First-principles data

Ag2ZnSiTe4 (space group I-4), temperature: 300, bands: hse06, carriers: electrons, doping: 19 | strained cells' levels (r²SCAN, without spin-orbit coupling) | deformation potential constant E1 for electrons: 5.7 eV
In16O17 (space group Amm2) | strained cells' levels (r²SCAN, without spin-orbit coupling) | deformation potential constant E1 for electrons: 4.0 eV
wurtzite beryllium telluride, temperature: 900, bands: hse06, carriers: electrons, doping: 19 | strained cells' levels (r²SCAN, without spin-orbit coupling) | deformation potential constant E1 for electrons: 4.5 eV
In4Se3 (tetraindium triselenide) (space group Pnnm), temperature: 600, bands: hse06, carriers: electrons, doping: 19 | strained cells' levels (r²SCAN, without spin-orbit coupling) | deformation potential constant E1 for electrons: 2.5 eV
IrRhS3 (space group R-3), temperature: 600, bands: hse06, carriers: electrons, doping: 19 | strained cells' levels (r²SCAN, without spin-orbit coupling) | deformation potential constant E1 for electrons: 3.8 eV